Simulation summary

According to RPBE, cubic InAs [F-43m] (under (111)[11-2] shear, all other stress components relaxed) has a shear stress (true) at 42% applied shear strain of 3.31 GPa. At the DFT (PBEsol) level, cubic CeO2 [Fm-3m] (fluorite, sheared on the (001) plane in the [100] direction, all other stresses relaxed to zero) shows a shear stress (true) at 1.4% applied shear strain of 0.83 GPa, a shear stress (true) at 3.5% applied shear strain of 2.07 GPa, a shear stress (true) at 7% applied shear strain of 4.13 GPa, a shear stress (true) at 10.5% applied shear strain of 6.18 GPa, a shear stress (true) at 14% applied shear strain of 8.20 GPa and a shear stress (true) at 17.5% applied shear strain of 10.1 GPa. At the DFT (PBEsol) level, cubic BAs [F-43m] (under (110)[001] shear, all other stress components relaxed) shows a shear stress (true) at 1.4% applied shear strain of 2.10 GPa, a shear stress (true) at 3.5% applied shear strain of 5.26 GPa, a shear stress (true) at 7% applied shear strain of 10.5 GPa, a shear stress (true) at 10.5% applied shear strain of 15.6 GPa, a shear stress (true) at 14% applied shear strain of 20.5 GPa and a shear stress (true) at 17.5% applied shear strain of 24.9 GPa. At the r2SCAN meta-GGA level, IrO2 [P42/mnm] (rutile-type structure, in shear on (010) along [001], other stresses relaxed) (remark: run without spin, though a magnetic state lies lower at the highest stress) shows a shear stress (true) at 21% applied shear strain of 24.6 GPa, a shear stress (true) at 24.5% applied shear strain of 28.3 GPa, a shear stress (true) at 28% applied shear strain of 31.2 GPa, a shear stress (true) at 31.5% applied shear strain of 34.0 GPa, a shear stress (true) at 35% applied shear strain of 36.2 GPa and a shear stress (true) at 38.5% applied shear strain of 38.0 GPa.